Calculated properties

DFT-PBEsol run on La-doped rutile TiO2 with 2 La replacing Ti and 1 O vacancy per 16 formula units, minimum-energy configuration among those examined, no residual stress, sp. gr. P1, rutile parent-cell axes (a ≤ b) (remark: not checked against measurements; the rutile cell is partly reconstructed; the rutile cell can't hold a distortion that may lower it) finished: maximum deviation from 90° of the angles between lattice vectors = 4.6 deg
r2SCAN with semicore states run on amorphous Ga-Zn oxide (Ga:Zn = 1:1), Zn atom (bonded to 4 O at 1.90 to 2.06 Å) (the higher in coupling of 2 such), defect-free, quenched sample 3 (remark: such values missed their lab check; a learned potential made the glass) finished: C_Q (e²qQ/h) of ⁶⁷Zn = 25.1 MHz
DFT-HSE06 run on rock-salt magnesium oxide, Pd dopant on a Mg site (Pd_{Mg}), charge +1, spin 1/2, about D4h symmetry, nucleus: O with 5 Mg at 2.05 to 2.11 Å and 1 Pd at 2.21 Å, 2.21 Å from the atom with the most spin, mean of 2 alike finished: p contribution to the site's PAW-sphere spin magnetisation = 0.128 electrons
r2SCAN with a full core hole run on gallium zinc oxide (amorphous, 1 Ga per 5 Zn), O atom (neighbours Ga at 1.79 Å (which has 4 O), Zn at 1.92 Å (4 O), Zn at 1.93 Å (4 O)), undefected host, quenched structure no. 2, broadening width 1 eV, energies corrected to reproduce the experimental peak in ZnO (remark: such values missed their lab check; a learned potential made the glass) finished: O K-edge XANES onset energy at σ = 0.25 Mb = 532.02 eV, centroid energy of the O K-edge absorption spectrum between 528 and 548 eV = 538.67 eV, energy of the 1st of 2 peaks in the oxygen K-edge X-ray absorption spectrum = 536.3 eV, energy of the 2nd of 2 peaks in the O K-edge XANES = 543.9 eV
B2GP-PLYP-D3(BJ)//ωB97X-D3(BJ) run on gas-phase dissociation NbCl4(NEtMe) → NbCl3(NEtMe) + Cl (remark: not checked against measurements) finished: BDE at 0 K = 3.18 eV
ωB97M-V/SMD//B3LYP-D4 with 12 explicit outer waters and a learned potential's vibrations run on aqueous conversion of [Hg(C2O4)2(H2O)3]²⁻ (octahedral, singlet, ligand bound by 3 carboxyl O) to [Hg(C2O4)2(H2O)]²⁻ (trigonal bipyramidal, singlet, ligand bound by 4 carboxyl O), balanced by liquid water; ligand, in any protonation state: oxalate (remark: not checked against measurements; unsure by about 10 kJ/mol) finished: standard free energy change ΔG° at 25 °C = 16.0 kJ/mol
rev-vdW-DF2 run on bare Cu(110), ordered monolayer of the phosphonic acid C6H7O3P (R-PO(OH)2 → RPO3H* + ½ H2, R = phenyl), 3.19 molecules per nm², 2 per cell (remark: not checked against measurements; a thicker slab binds a little more weakly) finished: average reaction energy per adsorbate (uncoated surface and gas as reference, negative = favourable) = -2.12 eV, monolayer formation energy per unit area from the uncoated surface and the gas (negative if favourable) = -6.8 eV/nm²
DFT-r2SCAN run on hexagonal palladium silicide (P-62m), He in an interstitial position (He_{i}), in a 1 bar helium atmosphere, barring compound formation (remark: not checked against measurements) finished: log10 of the equilibrium concentration of dissolved He in atoms per host atom at 100 °C = -37.7, log10 of the equilibrium concentration of dissolved He in atoms per host atom at 400 °C = -23.8, log10 of the equilibrium concentration of dissolved He in atoms per host atom at 800 °C = -17.4